Simulation summary

At the r²SCAN level, L12 MgAg3 [Pm-3m] shows a shear modulus of 24 GPa and an elastic modulus of 67 GPa.
According to HSE06, BaCd2BeO4 [I-42m, no. 121] has a net magnetic moment μ of 0.0 Bohr magnetons per atom.
According to r²SCAN, Na3Li8Ti19WB48 [P6/mmm] has a ρ of 3.58 g/cm³, an atomization energy per atom of 6.05 eV/atom and an electronic DOS g(E_F) of 0.123 per eV per atom.
At the r²SCAN, harmonic level, Fe3Cd2B [P4132] shows a min. optical phonon freq. at Γ (DFT-r2SCAN, neg. if imag.) of 61 cm-1, a highest Γ-point phonon frequency without LO-TO splitting (r2SCAN) of 487 cm-1, a r2SCAN frequency of the softest cell-doubling mode (imaginary shown as negative) of 51 cm-1, a frequency of the leading phonon instability in r²SCAN (negative, 0 if no mode is unstable) of 0 cm-1, a r²SCAN maximum phonon frequency ω_max of 492 cm-1 and an average phonon frequency ⟨ω⟩ calculated with r2SCAN of 200 cm-1.
According to r²SCAN, Y4Si2PO8Cl [P21/m, no. 11] has a ρ of 4.48 g/cm³, a formation energy with respect to competing phases of 69 meV/atom and an atomization energy per atom of 6.56 eV/atom.
According to r²SCAN, Li4CdGe2TeSe6 [Cc, no. 9] has a net magnetic moment μ of 0.0 Bohr magnetons per atom.
At the r²SCAN level, SnB3O6 [R3, no. 146] shows a shear modulus of 28 GPa and an elastic modulus of 65 GPa.
At the GGA-PBEsol level, anti-CdI2-type dititanium monoxide shows a ΔE_f of -1.9 eV/atom.
At the r²SCAN level, Ni15CuSb4 [P4/mmm] shows a B_0 of 189 GPa.
At the r²SCAN level, cubic zirconium(III) nitride shows a weighted surface energy γ̄ (Wulff shape) of 1.62 J/m^2, an area fraction of the dominant facet family in the Wulff shape of 93 %, a flatness of the equilibrium crystal habit of 1, an elongation of the Wulff shape of 1, a sphericity of the Wulff shape of 0.82 and a formation energy of a 5 nm nanoparticle of -1.759 eV/atom.
At the r²SCAN level, CuAlMo2O8(011) [P-1, no. 2] shows an IP of 6.8 eV.
At the r²SCAN level, L21 HfMnRh2 shows a mean atomic volume of 16 Å³ per atom.
According to DD-r²SCANH with spin-orbit coupling, Cu2CdO4 [I41/a, no. 88] has a minimum direct energy gap less the fundamental gap with the dielectric-dependent hybrid DD-r²SCANH of 0.00 eV.
According to r²SCAN, Y2ZrSi2 [P4/mbm] has a mean atomic volume of 22 Å³ per atom.
At the BEEF-vdW, on RPBE's structures level, the (130) surface of Ni3InN [Cmcm] shows a BEEF-vdW hydrogen adsorption energy E_ads of -0.43 eV.
At the HSE06 level, NaAlSnP2 [P3m1, no. 156] shows a calculated band gap E_g of 1.6 eV.
According to r²SCANh, CuGa15As15I [Cm, no. 8] has a calculated band gap E_g of 1.2 eV.
According to r²SCAN, C15 NbCr2 [Fd-3m, no. 227] has a surface energy for the energetically favored orientation and termination of 2.43 J/m^2 and a work function ϕ of the energetically favoured termination of the easiest-to-form crystal face of 4.17 eV.
According to r²SCAN+rVV10, MgRh2Si [Fm-3m, no. 225] has a net magnetic moment μ of 0.0 Bohr magnetons per atom.
According to r²SCAN+rVV10, Zn11InTe8Se4 [P1] has a mean atomic volume of 27 Å³ per atom.
At the r²SCAN+D4 level, Pt2Ag [P-3m1] shows a shear modulus of 63 GPa and an elastic modulus of 171 GPa.
At the r²SCAN level, Hf9Si8N16 [C2/m, no. 12] shows a B_0 of 171 GPa.
According to r²SCAN, Ta10Ni2Rh3(021) [Pnnm, no. 58] (treated as non-magnetic) has an E_surf of 2.9 J/m^2.
According to r²SCAN, Si6N7 [P6/m] has a B_0 of 163 GPa.